Within GGA-PBEsol, rhombohedral ScBS3 [R-3c] is found to have an elastic stiffness coefficient c13 of 55.71 GPa, an elastic stiffness coefficient c33 of 84.85 GPa, an elastic stiffness coefficient c44 of 35.42 GPa, a Voigt-Reuss-Hill Poisson ratio ν_VRH of 0.315, a longitudinal wave velocity of the polycrystalline aggregate of 6.733 km s⁻¹ and a polycrystalline transverse sound velocity of 3.503 km s⁻¹. tetragonal Cs2SCl4Br2 [I4/mmm] was studied in HSE, where its elastic stiffness coefficient c13 equals 6.04 GPa, its elastic stiffness coefficient c33 equals 13.20 GPa, its elastic stiffness coefficient c44 equals 5.52 GPa, its Voigt-Reuss-Hill Poisson ratio ν_VRH equals 0.263, its longitudinal wave velocity of the polycrystalline aggregate equals 2.208 km s⁻¹ and its polycrystalline transverse sound velocity equals 1.253 km s⁻¹. Within GGA-PBEsol, rhombohedral AuScS2 [R-3m] is found to have an elastic stiffness coefficient c13 of 65.19 GPa, an elastic stiffness coefficient c33 of 267.4 GPa, an elastic stiffness coefficient c44 of 6.00 GPa and a Voigt-Reuss-Hill Poisson ratio ν_VRH of 0.387. Within GGA-PBEsol, tetragonal NaBeP [P4/nmm] is found to have an elastic stiffness coefficient c13 of 25.37 GPa, an elastic stiffness coefficient c33 of 74.70 GPa, an elastic stiffness coefficient c44 of 36.29 GPa, a Voigt-Reuss-Hill Poisson ratio ν_VRH of 0.211, a longitudinal wave velocity of the polycrystalline aggregate of 6.816 km s⁻¹ and a polycrystalline transverse sound velocity of 4.124 km s⁻¹. SrAsH [R3m] was studied in PBEsol+D3, where its elastic stiffness coefficient c13 equals 26.24 GPa, its elastic stiffness coefficient c33 equals 61.34 GPa, its elastic stiffness coefficient c44 equals 34.14 GPa, its Voigt-Reuss-Hill Poisson ratio ν_VRH equals 0.249, its longitudinal wave velocity of the polycrystalline aggregate equals 4.108 km s⁻¹ and its polycrystalline transverse sound velocity equals 2.373 km s⁻¹. tetragonal Cs2Rb2OAt2 [I4/mmm] was studied in HSE, where its elastic stiffness coefficient c13 equals 4.13 GPa, its elastic stiffness coefficient c33 equals 16.76 GPa, its elastic stiffness coefficient c44 equals 1.73 GPa and its Voigt-Reuss-Hill Poisson ratio ν_VRH equals 0.306. tetragonal barium thioaluminate [I422] was studied in optB88-vdW, where its elastic stiffness coefficient c13 equals 18.41 GPa, its elastic stiffness coefficient c33 equals 104.3 GPa, its elastic stiffness coefficient c44 equals 20.97 GPa, its Voigt-Reuss-Hill Poisson ratio ν_VRH equals 0.256, its longitudinal wave velocity of the polycrystalline aggregate equals 4.711 km s⁻¹ and its polycrystalline transverse sound velocity equals 2.698 km s⁻¹. rhombohedral BeCdZn2Se4 [R3m] was studied in GGA-PBEsol, where its elastic stiffness coefficient c13 equals 40.25 GPa, its elastic stiffness coefficient c33 equals 126.8 GPa, its elastic stiffness coefficient c44 equals 22.00 GPa, its Voigt-Reuss-Hill Poisson ratio ν_VRH equals 0.319, its longitudinal wave velocity of the polycrystalline aggregate equals 4.287 km s⁻¹ and its polycrystalline transverse sound velocity equals 2.211 km s⁻¹.